amorphous In-Ga-Zn-O (In:Ga:Zn = 1:1:4), O atom (bonded to 4 Zn; 3.47 Å from the defect) at interstitial H (charge -1; as H on metal; nearest metals Zn at 1.6 Å, Zn at 1.8 Å, Zn at 2.7 Å, Zn at 3.0 Å and Ga at 3.1 Å) / HSE06 on r2SCAN geometries (remark: such values missed their lab check; a learned potential made the glass; usually not the lowest form at this charge) / ¹⁷O C_Q: 1.74 MHz
sinoite (disilicon dinitride oxide), aluminum substituting for silicon complexed with phosphorus substituting for silicon, defect charge of 0 / DFT (r2SCAN) / net atomic charge from Bader analysis for one O atom 0.5 Å from the center of the defect: -1.58 e / q<sub>Bader</sub>(N) averaged over 2 atoms 2.5 Å from the defect center: -2.24 e / net atomic charge from Bader analysis for one N atom 2.6 Å from the center of the defect: -2.31 e / net atomic charge from Bader analysis for one N atom 2.7 Å from the center of the defect: -2.31 e / net atomic charge from Bader analysis for one N atom 2.9 Å from the center of the defect: -2.24 e / net atomic charge from Bader analysis for one N atom 3.0 Å from the center of the defect: -2.31 e
third intermediate in the aqueous cleavage of the Si-C bond of SiF3-C(SiH3)3 (a cluster model of SiC or SiCO) by HF2⁻, 3 further explicit waters, etchant at 1 mol/L, associative path; at this point: with the bond broken and a new group on the center / B3LYP-D4/C-PCM / Si-C bond distance (bond to the leaving group): 5.566 angstrom
gas-phase ion-pair formation e⁻ + MoCl5(hmds) → MoCl5⁻ + hmds⁺ (rearranged) + e⁻, hmds: bis(trimethylsilyl)amido / B2GP-PLYP-D3(BJ)//ωB97X-D3(BJ) (remark: not checked against measurements) / thermochemical threshold E<sub>th</sub>(0 K): 3.71 eV
single W adatom on Cu(111) with Bi in a quarter of its top layer / RPBE (remark: the same calculation in r2SCAN+rVV10 missed its lab check on metal adatoms; the adatom is metastable, as it's lower once it enters or rearranges the surface; functionals disagree on its spin; the added element's arrangement is assumed) / E<sub>ads</sub> (vs. isolated atom, negative = bound): -3.276 eV
bare silicon (001) surface with a 2×1 reconstruction, band of the Ge-H stretch of GeH bonded to three Si (one mode per cell) at the reacting site after the step H2O(g) → OH* + H* (at the two atoms of one dimer (bare Si and bare Ge)), computational cell 2.4 nm² in area / r2SCAN+rVV10 (remark: the product may have lower forms) / average interatomic distance in the bonds that stretch: 1.537 angstrom / Cartesian spring constant between the bonded atoms along the internuclear axis: 15.2 eV/Å²
hexagonal tantalum nitride (P-62m, #189), ε-phase, tensile loading axis [0001], lateral and shear stresses relaxed / DFT (r2SCAN) (remark: past the first instability in r2SCAN) / transverse strain ε<sub>⊥</sub> orthogonal to [2-1-10] and the load under an applied tensile strain of 35%: -4.5 % / transverse strain ε<sub>⊥</sub> orthogonal to [2-1-10] and the load under an applied tensile strain of 37.5%: -4.8 % / transverse strain ε<sub>⊥</sub> orthogonal to [2-1-10] and the load under an applied tensile strain of 40%: -5.1 %
2H-stacked WSe<sub>2</sub> (P63/mmc) in which chlorine substitutes for 1% of the selenium atoms (impurity density 3.2×10²⁰ cm⁻³), bulk layered material, ordered neutral dopants, lattice constants fixed at pristine r2SCAN+rVV10 values, SOC neglected / TASK on r2SCAN+rVV10 geometries (remark: not checked against measurements) / E<sub>C</sub> at 0.25 of K→H minus E<sub>CBM</sub> (undoped host): 0.186 eV / Δ(E<sub>valley</sub> − E<sub>CBM</sub>) on doping for the conduction valley at fraction 0.25 from K toward H: -0.005 eV / depth of the valence valley at K below the valence band edge in the undoped host: 0.222 eV / variation with doping of the valence-band valley depth at K below the VB maximum: -0.005 eV
reaction TiCl4* → TiCl3* + Cl* on Al-terminated γ-TiAl(110) precovered with 8.8 Cl per nm², slab area 1.37 × 10⁻¹⁴ cm² per cell / rev-vdW-DF2 (remark: this method missed its lab check on clean surfaces' barriers; the layer has a lower arrangement that the search missed; the surface itself rearranges; the layer rearranges into a higher form than its reference, and a lower one may exist; the search may have missed a lower arrangement of the layer; may include a further rebuilding of the surface; the layer is metastable; only an estimate, as no saddle converged) / transition-state energy relative to the gas-phase reactant: 1.94 eV
an extra W atom in amorphous GeSe, charge +4, mean over cells' lowest sites / DFT (r2SCAN) (remark: a learned potential made the glass) / W Bader charge: 1.07 e / N↑ − N↓: 0.0 μB
hydroxylated (001)-oriented monoclinic ZrO<sub>2</sub> with 7.5 bridging OH nm⁻², plus 0.9 adsorbed HCl nm⁻², periodic surface cell, 1.07 nm² in area / rev-vdW-DF2//r2SCAN+rVV10 / ΔV<sub>vac</sub> relative to the unmodified surface, referenced to the bulk-like potential in the slab interior: 0.05 eV
amorphous ternary oxide containing gallium and zinc in a mole ratio of 1 to 5, Zn atom (bonded to 4 O; to 3 O without the defect; 3.46 Å from the defect) at an O vacancy holding one H (charge +1; as H on metal; the missing O was bonded to 2 Ga and 1 Zn; nearest metals Ga at 1.9 Å, Ga at 2.0 Å, Zn at 2.6 Å, Zn at 3.0 Å and Zn at 3.4 Å) / LAK on r2SCAN geometries (remark: such values missed their lab check; a learned potential made the glass; the sign means little, as η is near 1) / ⁶⁷Zn C_Q: 36.8 MHz
a shorted capacitor of polar (Pca21) Hf0.5Zr0.5O2 (001) between O-ended IrO2(100) electrodes, 8 cation planes thick, ordered alloy, rutile IrO2 strained to fit the film, abrupt single-domain model, polarization counted from cubic fluorite, with 1/2 N added for each outermost cation at its top interface, at the bottom electrode / spin-polarized r2SCAN+rVV10 on geometries relaxed without spin (remark: the same calculation in r2SCAN+rVV10 missed its lab check; an electrode reconstructed; includes any change in the interface's bonding) / n-type Schottky barrier for P away from the electrode relative to P toward it: 1.91 eV
the reaction SiH3N(CH3)2* → SiH2N(CH3)2* + H* on Si-terminated TaSi2(10-12) precovered with 3.9 N(CH3)2 per nm², 1.53 nm² cell / r2SCAN+rVV10//rev-vdW-DF2 (remark: the same calculation in rev-vdW-DF2 missed its lab check on clean surfaces' barriers; an adsorbed state may be short-lived; it may split as it lands; the layer rearranges into a higher form than its reference, and a lower one may exist; no saddle, as the path falls straight to the products; the top lies below the separated reactants or products) / activation energy along the proposed path, from the adsorbed reactant: -0.16 eV
aqueous Si–N cleavage of the Si(NH<sub>2</sub>)<sub>2</sub>(OH)-N(SiH<sub>3</sub>)<sub>2</sub> cluster model of SiN_x with water as the reactant and NH<sub>3</sub> as the promoter, 1 M etchant, 3 more waters treated explicitly, associative channel / LC-ωPBE-D3(BJ)/SMD//B3LYP-D4 (remark: this method missed its lab check; probably overstates the barrier, as another protonated group would leave first; ωB97M-V's Si-N barriers are far below those from measured etch rates) / Gibbs free energy of activation ΔG‡ at 25 °C for the greatest climb from the reactants or any previously reached minimum (whether or not on the path): 96.5 kJ mol⁻¹ / log10 k (Eyring, per bond, k in s⁻¹, 25 °C, 1 M etchant): -4.1
BH2 adsorbed on Mo(321) precovered with 7.2 Br per nm², 1.11 nm² cell / rev-vdW-DF2 (remark: this method missed its lab check on clean surfaces) / energy of formation from BH<sub>3</sub>(g) and H<sub>2</sub>(g): -2.17 eV / E<sub>ads</sub> − E<sub>ads</sub>(clean surface), positive if weaker: 0.58 eV